At the MACE-MPA-0 (machine-learned potential) level, ordered Ga0.5Al0.5N (space group Pmc21) (biaxially strained by -2% in the (001) plane) shows a volume per atom of 10.8 Å^3/atom.
At the optB88-vdW level, YGeS (space group P4/nmm) shows a volume per atom of 21.1 Å^3/atom.